Simulation summary

## monoclinic ZrO2, space group P21/c, with Ce substituted on 6.25% of the cation sublattice, on a (001) polar-phase template at +3% epitaxial strain, in its own energetically favored orientation, one Zr30Ce2O64 quasirandom configuration
LDA results
remark: not checked against measurements
calculated energy gap (counting any defect levels): 2.25 eV

## GaN (wurtzite), Ca content 4.17% and Ta content 2.08% of cation sites, zero external stress, random alloy modelled by one Ga45Ca2TaN48 SQS
PBEsol results
remark: the same calculation in HSE06 missed its lab check
calculated energy gap (counting any defect levels): 1.69 eV

## zinc blende AlN with Hf on 18.8% of the cation sites and compensating vacancies on 6.25% of the cation sites, stress-free, one quasi-random Al36Hf9N48 cell
HSE06 on r²SCAN+rVV10 geometries results
remark: this method missed its lab check
calculated energy gap (counting any defect levels): 2.68 eV

## wurtzite AlN alloyed with Sc at 41.7% of the cation sites, (0001) film under 0% biaxial strain, one quasirandom Al28Sc20N48 supercell, lowest of the unconstrained polarization-reversal paths found, 48 f.u. reversed
HSE06 on r²SCAN+rVV10 geometries results
calculated energy gap (at the transition state): 3.96 eV

## zinc blende Al0.67Sc0.33N with Mg on 6.25% of the cation sites and compensating vacancies on 2.08% of the N sites, stress-free, one quasi-random Al29Sc16Mg3N47 cell
r²SCAN+rVV10 results
remark: the same calculation in HSE06 missed its lab check
calculated energy gap (counting any defect levels): 1.79 eV

## antipolar orthorhombic (Pbca) Hf0.5Zr0.5O2 with Ga on 6.25% of the cation sites and compensating vacancies on 1.56% of the O sites, clamped to the polar phase's (001) plane at -2% biaxial strain, in its own lowest orientation, one quasi-random Hf15Zr15Ga2O63 cell
HSE06 on r²SCAN+rVV10 geometries results
remark: not checked against measurements
calculated energy gap (counting any defect levels): 5.25 eV

## polar orthorhombic (Pca21) Hf0.5Zr0.5O2 with Y on 12.5% of the cation sites, Ti on 6.25% of the cation sites and compensating vacancies on 3.12% of the O sites, stress-free, one quasi-random Hf13Zr13Y4Ti2O62 cell
HSE06 results
remark: not checked against measurements; the polar phase is strongly distorted
calculated energy gap (counting any defect levels): 4.67 eV

## Hf0.5Zr0.5O2 (polar orthorhombic, No. 29) doped with In and Nb on 12.5% and 12.5% of the cation sites respectively, zero external stress, random alloy modelled by one Hf12Zr12In4Nb4O64 SQS
HSE06 on r²SCAN+rVV10 geometries results
remark: not checked against measurements
calculated energy gap (counting any defect levels): 4.59 eV